r2SCAN+rVV10 run on Se7 Sn5 (C2/m, no. 12) finished: average Bader charge of Sn = 1.09 e, average Bader charge of Se = -0.78 e
r2SCAN meta-GGA run on ZrCo6Ge6 (P6/mmm) finished: average Bader charge of Zr = 1.59 e, average Bader charge of Co = -0.18 e, average Bader charge of Ge = -0.09 e
r2SCAN meta-GGA run on Co6 Pd1 Ti5 (Cmmm, no. 65) finished: average Bader charge of Ti = 1.33 e, average Bader charge of Co = -0.97 e, average Bader charge of Pd = -0.88 e
r2SCAN meta-GGA run on La5 Ni2 Si1 (I4/mcm, no. 140) finished: average Bader charge of La = 0.97 e, average Bader charge of Ni = -1.45 e, average Bader charge of Si = -1.94 e
r2SCAN meta-GGA run on Sc4SbPTe2 (P2/m) finished: average Bader charge of Sc = 1.60 e, average Bader charge of Sb = -1.68 e, average Bader charge of P = -2.02 e, average Bader charge of Te = -1.34 e
r2SCAN meta-GGA run on Si3 Sr4 Zn1 (Pmm2, no. 25) finished: average Bader charge of Sr = 1.30 e, average Bader charge of Zn = -0.99 e, average Bader charge of Si = -1.40 e
r2SCAN+rVV10 run on CsKReS4 (P21/m) finished: average Bader charge of Cs = 0.83 e, average Bader charge of K = 0.83 e, average Bader charge of Re = 1.35 e, average Bader charge of S = -0.75 e
r2SCAN meta-GGA run on Mn1 Pd9 Ti2 (P4/mmm, no. 123) finished: average Bader charge of Ti = 1.59 e, average Bader charge of Mn = 0.93 e, average Bader charge of Pd = -0.46 e
r2SCAN meta-GGA run on Cu1 Ru1 Y2 (P4/mmm, no. 123) finished: average Bader charge of Y = 1.51 e, average Bader charge of Ru = -1.79 e, average Bader charge of Cu = -1.24 e
r2SCAN meta-GGA run on α-Ce (Fm-3m) finished: average Bader charge of Ce = 0.00 e
r2SCAN+rVV10 run on AgAuCl6 (C2/m) finished: average Bader charge of Ag = 0.71 e, average Bader charge of Au = 0.85 e, average Bader charge of Cl = -0.26 e
r2SCAN meta-GGA run on O4 Sb1 Ta1 (Pna2₁, no. 33) finished: average Bader charge of Ta = 3.05 e, average Bader charge of Sb = 2.04 e, average Bader charge of O = -1.27 e
r2SCAN meta-GGA run on magnesium thiogallate (MgGa₂S₄) (I-42m, no. 121) finished: average Bader charge of Mg = 1.68 e, average Bader charge of Ga = 1.33 e, average Bader charge of S = -1.08 e
r2SCAN meta-GGA run on Ag1 Ga1 Y2 (Amm2, no. 38) finished: average Bader charge of Y = 1.58 e, average Bader charge of Ag = -1.59 e, average Bader charge of Ga = -1.56 e
r2SCAN meta-GGA run on Al2 Fe1 Zr1 (P2₁/m, no. 11) finished: average Bader charge of Zr = 1.36 e, average Bader charge of Fe = -2.49 e, average Bader charge of Al = 0.57 e
r2SCAN+rVV10 run on C₁₄H₁₄N₂O₄ (P-1, no. 2) finished: average Bader charge of C = 0.39 e, average Bader charge of H = 0.16 e, average Bader charge of O = -1.26 e, average Bader charge of N = -1.34 e
r2SCAN meta-GGA run on Ba2SnIr3O12 (C2) finished: average Bader charge of Ba = 1.69 e, average Bader charge of Sn = 2.56 e, average Bader charge of Ir = 2.20 e, average Bader charge of O = -1.04 e
r2SCAN meta-GGA run on La4CoSnSb (Cmcm) finished: average Bader charge of La = 1.27 e, average Bader charge of Co = -1.33 e, average Bader charge of Sn = -1.94 e, average Bader charge of Sb = -1.79 e
r2SCAN meta-GGA run on Ce1 Cu1 Ge2 Pd1 (I-4m2, no. 119) finished: average Bader charge of Ce = 1.56 e, average Bader charge of Pd = -0.68 e, average Bader charge of Cu = -0.09 e, average Bader charge of Ge = -0.39 e
r2SCAN+U+rVV10 run on RbNaFe2Cl8 (C2/m) finished: average Bader charge of Rb = 0.90 e, average Bader charge of Na = 0.89 e, average Bader charge of Fe = 1.63 e, average Bader charge of Cl = -0.63 e
r2SCAN meta-GGA run on cubic strontium stannate (Pm-3m, no. 221) finished: average Bader charge of Sr = 1.64 e, average Bader charge of Sn = 2.63 e, average Bader charge of O = -1.43 e
r2SCAN meta-GGA run on zinc rhodium oxide spinel finished: average Bader charge of Zn = 1.33 e, average Bader charge of Rh = 1.36 e, average Bader charge of O = -1.02 e
r2SCAN meta-GGA run on B6 O18 Rh1 Sr6 Y1 (R-3, no. 148) finished: average Bader charge of Sr = 1.66 e, average Bader charge of Y = 2.29 e, average Bader charge of Rh = 1.39 e, average Bader charge of B = 2.39 e, average Bader charge of O = -1.55 e
r2SCAN meta-GGA run on LaCrSi (Pnma) finished: average Bader charge of La = 1.31 e, average Bader charge of Cr = 0.30 e, average Bader charge of Si = -1.61 e
r2SCAN meta-GGA run on Ga1 Sn2 Y8 (C2/m, no. 12) finished: average Bader charge of Y = 0.95 e, average Bader charge of Ga = -2.70 e, average Bader charge of Sn = -2.47 e
r2SCAN meta-GGA run on C2 La6 N1 O3 (C2/m, no. 12) finished: average Bader charge of La = 1.71 e, average Bader charge of C = -2.03 e, average Bader charge of O = -1.46 e, average Bader charge of N = -1.84 e
r2SCAN+rVV10 run on Ba2 Ge1 Te4 (Ama2, no. 40) finished: average Bader charge of Ba = 1.42 e, average Bader charge of Ge = 0.44 e, average Bader charge of Te = -0.82 e
r2SCAN meta-GGA run on Sr3ScNb2O9 (P-3m1) finished: average Bader charge of Sr = 1.64 e, average Bader charge of Sc = 2.05 e, average Bader charge of Nb = 2.69 e, average Bader charge of O = -1.37 e
r2SCAN+rVV10 run on Ag1 B1 Ba1 Se3 (C2/m, no. 12) finished: average Bader charge of Ag = 0.24 e, average Bader charge of Ba = 1.50 e, average Bader charge of B = 0.88 e, average Bader charge of Se = -0.87 e
r2SCAN meta-GGA run on CaAu2Zn10 (Fmmm) finished: average Bader charge of Ca = 1.40 e, average Bader charge of Au = -0.83 e, average Bader charge of Zn = 0.03 e
r2SCAN+rVV10 run on Ba6RhAu (C2/m) finished: average Bader charge of Ba = 0.60 e, average Bader charge of Rh = -1.97 e, average Bader charge of Au = -1.64 e
r2SCAN meta-GGA run on La4Ni2C5 (Pmm2) finished: average Bader charge of La = 1.54 e, average Bader charge of Ni = -0.19 e, average Bader charge of C = -1.15 e